{"formula": "orthorhombic Bi2AgAu2Ni3", "sg": "Amm2", "xc": "PET-OMat-S (machine-learned potential)", "cell volume per atom [Å^3/atom]": 18.4}
{"formula": "monoclinic C10H4Br4N2", "sg": "Cc", "case": "at p = 2 GPa", "xc": "PET-MAD-S 1.6+D3(BJ) (machine-learned potential)", "remark": "without LO-TO splitting", "highest optical phonon frequency at Γ [1/cm]": 3238}
{"formula": "trigonal Bi2SrO6", "sg": "P-31m", "case": "uniaxial ε_[11-20] = +3%, ε_⊥ = 0", "xc": "mBJ", "strong-absorption edge at α = 10 × 10⁴ cm⁻¹ [eV]": 3.031, "reflectance R at λ = 589 nm [%]": 12.48, "589 nm refractive index": 2.092, "optical extinction coefficient at a wavelength of 589 nm": 0.000, "193 nm refractive index": 1.770, "optical extinction coefficient at a wavelength of 193 nm": 0.903}
{"formula": "tetragonal TaP", "sg": "I41md", "case": "uniaxially strained by +0.8% along [110]", "xc": "r2SCAN meta-GGA", "E_strained − E_unstrained [meV atom⁻¹]": 1.218, "uniaxial stress σ (positive in tension) [GPa]": 3.060}
{"formula": "tetragonal HfTi3CN3", "sg": "P4/mmm", "case": "uniaxially strained by +3% along [110]", "xc": "r2SCAN meta-GGA", "mean transverse strain ε_trans [%]": -0.661}
{"formula": "hexagonal GaLiO2", "sg": "P63/mmc", "xc": "DFT (PBEsol)", "calculated minimum direct band gap [eV]": 2.905, "observed": "GaLiO2 (orthorhombic, Pna21): band gap 5.6 eV"}
{"formula": "Ca4ZnCd", "sg": "P4/nmm", "xc": "DFT (PBEsol)", "crystallographic density D_x [g/cc]": 3.110, "nearest-neighbor distance averaged over all atoms [Å]": 3.193, "lattice parameter a [Å]": 3.723, "lattice parameter c [Å]": 26.05, "mean first-shell distance at the Ca site [Å]": 3.518}
{"formula": "tetragonal NiMnN2", "sg": "I-42d", "xc": "DFT (PBEsol)", "calculated E_gap [eV]": 0.00}
{"formula": "tetragonal Nb4O5", "sg": "P42/nmc", "case": "-0.8% (110) biaxial strain", "xc": "r2SCAN meta-GGA", "strain perpendicular to the (110) plane [%]": 0.619}
{"formula": "tetragonal Mn2MgB2", "sg": "I4/mmm", "xc": "TM", "heat of formation [eV per atom]": -0.12}
{"formula": "tetragonal MoV4Ge3", "sg": "I4/mcm", "xc": "HSE06 hybrid DFT", "electronic density of states near the Fermi level (within about 0.4 eV) [states/eV per atom]": 0.448}
{"formula": "cubic PbFeBa2O6", "sg": "Fm-3m", "xc": "HSE06 hybrid DFT", "remark": "not the ground state", "electronic density of states near the Fermi level (within about 0.2 eV) [states/eV per atom]": 0.090, "spin polarisation in the vicinity of the Fermi level [%]": 95.20, "highest spin magnetic moment among all atomic sites [μ_B]": 3.509}